Computed values

## Al7PAs2Sb4 in R3m
AK13 results
calculated band gap: 1.34 eV

## Rn in P63/mmc
r2SCAN+D3(BJ) results
calculated band gap: 5.52 eV

## BaSrNiSbO6 in F-43m, (001) biaxial strain, ε∥ = +2%, ε⊥ = 0
PBEsol+DMFT results
calculated band gap: 0.00 eV

## Rb2PdH6 in Fm-3m, (001)-plane biaxial strain: -1%
mBJ results
calculated band gap: 4.99 eV

## S in Pnnm, -1.5% biaxial strain in the (001) plane
r2SCAN+D3(BJ) results
calculated band gap: 2.30 eV
expt.: unstrained S (native sulfur, Fddd): band gap = 2.6 eV (approximate)

## Mg4CuPdGe2 in P-6m2, +2% uniaxial strain along [1-100], other dimensions held
PBEsol results
calculated band gap: 0.00 eV

## CrMoN2 in Cm
PBEsol+DMFT results
calculated band gap: 0.00 eV

## PuRh3 in Pm-3m
HSE12s results
calculated band gap: 0.00 eV
expt.: band gap = 0 eV (AuCu3 type, metallic, no gap)